Task: estimate the DD-r²SCANH result for tetragonal sodium sulphide (Na2S) (P42/mnm, no. 136).
Answer: calculated smallest direct gap 3.956 eV